Calculated properties

Calculations on gaseous Sn(NMe2)2 (name: bis(dimethylamido)tin) with ωB97M-V//ωB97X-D3(BJ) yield a cation relaxation energy (E_relaxed − E_neutral geometry) of -0.39 eV and an energy change of the anion on relaxation from the neutral geometry of -0.28 eV. Calculations on interstitial N in bixbyite In2O3 (Ia-3) (charge +1, spin 1, about C1 symmetry, nucleus: In with 6 O at 2.09 to 2.36 Å and 1 N at 2.33 Å, 2.33 Å from the atom with the most spin) with HSE06 yield a ¹¹⁵In nuclear quadrupole coupling constant of 137 MHz, an EFG asymmetry (Vxx − Vyy)/Vzz of 0.61, a N↑ − N↓ in the atom's Voronoi cell of 0.010 electrons, a s-orbital spin population in the atom's PAW sphere of -0.003 electrons, a net p-electron spin within the atom's projector augmented-wave sphere of -0.002 electrons and a d contribution to the site's PAW-sphere spin magnetisation of 0.009 electrons. Calculations on LaAlO3 crystallized in a perovskite lattice (stress-free, space group Imma, pseudocubic axes a ≤ b ≤ c, single domain at 0 K and fixed strain) with r²SCAN+rVV10 with PBEsol's Born charges and ε∞ (remark: its symmetry isn't settled) yield a zero-frequency relative permittivity along a of 26.0, a static dielectric constant along b of 26.4 and a static dielectric constant along c of 26.4. Calculations on the gas-phase dissociative ionization e⁻ + SiF3(NHtBu) → SiF3⁺ + NHtBu + 2 e⁻ with ωB97M-V//ωB97X-D3(BJ) (remark: not checked against measurements) yield a thermochemical threshold at 0 K of 13.95 eV.